HSE06 hybrid DFT run on wurtzite GaN [P63mc], F on N's site next to a vacancy of Ga, charge +1, spin 1, about Cs symmetry, nucleus: F with 3 Ga at 2.08 to 2.11 Å, part of the defect, 3.6 Å from the atom with the most spin (remark: the ground state is unsure; in a test radical the isotropic part was over 25% off the all-electron value) finished: isotropic ¹⁹F hyperfine coupling a = -5.55 MHz, axial ¹⁹F hyperfine coupling b (A∥ = a + 2b) = 1.11 MHz
HSE06 hybrid DFT run on 4H-carborundum [P63mc], F(C)-V(C) associate, 4H polytype, charge 0, spin 1/2, on the quasi-cubic site of C and the quasi-cubic site of C, about C1 symmetry, nucleus: F with 2 Si at 1.80 to 1.86 Å, part of the defect, 2.57 Å from the atom with the most spin (remark: in a test radical the isotropic part was over 25% off the all-electron value) finished: isotropic ¹⁹F hyperfine coupling a = 1259 MHz, axial ¹⁹F hyperfine coupling b (A∥ = a + 2b) = 49.0 MHz
PBEsol on HSE06 geometries run on m-hafnium(IV) oxide, C(O)-F(O) associate, charge +2, spin 1/2, on the O site with 3 Hf at a mean 2.08 Å and the O site with 3 Hf at a mean 2.08 Å, about C1 symmetry, nucleus: F with 3 Hf at 2.15 to 2.25 Å, part of the defect, 2.74 Å from the atom with the most spin (remark: in a test radical the isotropic part was over 25% off the all-electron value) finished: isotropic ¹⁹F hyperfine coupling a = 64.7 MHz, axial ¹⁹F hyperfine coupling b (A∥ = a + 2b) = 17.5 MHz
HSE06 hybrid DFT run on alpha-quartz silicon(IV) oxide, C(O)-F(i) associate, charge 0, spin 1/2, about C1 symmetry, nucleus: F with 1 C at 1.36 Å, part of the defect, 1.36 Å from the atom with the most spin (remark: in a test radical the isotropic part was over 25% off the all-electron value) finished: isotropic ¹⁹F hyperfine coupling a = 134 MHz, axial ¹⁹F hyperfine coupling b (A∥ = a + 2b) = 228 MHz